NaY14Ga3S12 (space group Cm, #8), (010) surface plane by r2SCAN meta-GGA → E_surf 0.75 J m-2
AgNi2AlO6 (space group C2/m), (131) surface, no spin by r2SCAN meta-GGA → E_surf 1.17 J m-2
CaCo2Si2 (space group I4/mmm), (103) surface, no spin by r2SCAN meta-GGA → E_surf 1.60 J m-2
CaSc2Hf2N5 (space group C2/m, #12), (101) surface plane by r2SCAN meta-GGA → E_surf 1.30 J m-2
ordered Cd0.8Zn0.2O (space group R3m, #160), (11-23) surface plane by r2SCAN meta-GGA → E_surf 1.02 J m-2
ScInAl2O6 (space group P21/m, #11), (100) surface plane by r2SCAN meta-GGA → E_surf 1.74 J m-2
Mg11CdSb6N18 (space group P1, #1), (10-1) surface plane by r2SCAN meta-GGA → E_surf 1.37 J m-2
CoNb11As4Te12 (space group Pm, #6), (001) surface plane by r2SCAN meta-GGA → E_surf 0.47 J m-2